Calculated properties

The band of the N-H stretch of weakly hydrogen-bonded NH bonded to two Si (2 modes per cell) at the reacting site before the step N-H* + SiHCl3 → N-SiHCl2* + HCl on β-Si3N4(0001) covered with NH2 (6.0 nm⁻²) and NH (6.0 nm⁻²) (simulation cell of 1.5 nm²) was studied in r2SCAN+rVV10 (remark: such values missed their lab check in r2SCAN+rVV10), where its harmonic wavenumber (intensity-weighted mean) equals 3394 cm-1 and its harmonic wavenumber with D in place of H equals 2479 cm-1.
The band of the Si-O stretch of OH bonded to Si (mixed with the bend of OH bonded to Si; motion of the slab's own bonds; 8 modes per cell) at the reacting site after the step O-SiMe3* + AlCl3 → O-AlCl2* + SiMe3Cl (earlier: SiMe3(NMe2) binds at O-H and loses NMe2 as HNMe2) on α-cristobalite SiO2(101) with a single-silanol density of 4.9 nm⁻² (simulation cell of 1.6 nm²) was studied in rev-vdW-DF2 (remark: such values missed their lab check in r2SCAN+rVV10; the product may have lower forms), where its harmonic wavenumber (intensity-weighted mean) equals 911 cm-1.
Within GGA-PBEsol, the band of the O-H stretch of OH bonded to Hf and two Zr (one mode per cell) at the reacting site after the step O-HfCl3* + H2O → O-HfCl2(OH)* + HCl (earlier: HfCl4 binds at O-H and loses Cl as HCl) on hydroxyl-covered monoclinic ZrO2(-111) with 4.5 bridged OH groups per nm² (simulation cell of 1.3 nm²) (remark: such values missed their lab check in r2SCAN+rVV10; the product may have lower forms) is found to have a harmonic wavenumber of 3632 cm-1.
Interstitial H neighboring a S-site vacancy in zinc blende ZnS (charge +1, C2v symmetry, local vibrational mode: the 2nd highest of 3, a bend or wag of H across its bonds to Zn and Zn) was studied in PBEsol at r2SCAN's lattice, where its harmonic wavenumber (64-site cell, one k-point) equals 764 cm-1.